First-principles data

r2SCAN meta-GGA run on Sc₄As₃Te in Cmmm, no. 65 finished: single-crystal elastic constant C44 = 45.7 GPa, single-crystal elastic constant C55 = 81.2 GPa, single-crystal elastic constant C66 = 45.5 GPa
r2SCAN+rVV10 run on Mn(SeO₄)₂ in C2/m, no. 12 finished: single-crystal elastic constant C11 = 23.7 GPa, single-crystal elastic constant C12 = 14.0 GPa, single-crystal elastic constant C13 = 7.1 GPa, single-crystal elastic constant C22 = 18.0 GPa, single-crystal elastic constant C23 = 13.9 GPa, single-crystal elastic constant C33 = 148 GPa
r2SCAN+U run on marinite Li₂Fe(SO₄)₂ finished: single-crystal elastic constant C46 = 0.2 GPa
r2SCAN+rVV10 run on Pd2TiTe3 in P21/m finished: single-crystal elastic constant C46 = -8.3 GPa
r2SCAN meta-GGA run on V₁₀Si₆P in P3̄1m, no. 162 finished: single-crystal elastic constant C11 = 398 GPa, single-crystal elastic constant C12 = 121 GPa, single-crystal elastic constant C13 = 95.1 GPa, single-crystal elastic constant C33 = 379 GPa, single-crystal elastic constant C44 = 124 GPa, single-crystal elastic constant C15 = 14.1 GPa
r2SCAN meta-GGA run on Mg₆AlBi in Amm2, no. 38 finished: single-crystal elastic constant C11 = 76.9 GPa, single-crystal elastic constant C12 = 30.8 GPa, single-crystal elastic constant C13 = 26.1 GPa, single-crystal elastic constant C22 = 63.0 GPa, single-crystal elastic constant C23 = 34.7 GPa, single-crystal elastic constant C33 = 71.3 GPa
r2SCAN meta-GGA run on Hf₆NS in R3̄, no. 148 finished: single-crystal elastic constant C15 = 17.8 GPa
r2SCAN meta-GGA run on MnTeS in F4̄3m, no. 216 finished: single-crystal elastic constant C11 = 55.8 GPa, single-crystal elastic constant C12 = 25.1 GPa, single-crystal elastic constant C44 = 20.1 GPa
r2SCAN meta-GGA run on LiCa₂Si₃ in Pnnm, no. 58 finished: single-crystal elastic constant C11 = 122 GPa, single-crystal elastic constant C12 = 27.1 GPa, single-crystal elastic constant C13 = 26.1 GPa, single-crystal elastic constant C22 = 104 GPa, single-crystal elastic constant C23 = 19.6 GPa, single-crystal elastic constant C33 = 101 GPa
r2SCAN+rVV10 run on P₂S₇ in P2₁/c, no. 14 finished: single-crystal elastic constant C44 = 2.9 GPa, single-crystal elastic constant C55 = 7.9 GPa, single-crystal elastic constant C66 = 4.9 GPa, single-crystal elastic constant C15 = -2.9 GPa, single-crystal elastic constant C25 = 0.8 GPa, single-crystal elastic constant C35 = 3.6 GPa
r2SCAN meta-GGA run on BaCa2Ag2 in P21/m finished: single-crystal elastic constant C46 = 0.3 GPa
r2SCAN meta-GGA run on 2H-SiC in P63mc finished: single-crystal elastic constant C11 = 534 GPa, single-crystal elastic constant C12 = 107 GPa, single-crystal elastic constant C13 = 49.2 GPa, single-crystal elastic constant C33 = 574 GPa, single-crystal elastic constant C44 = 165 GPa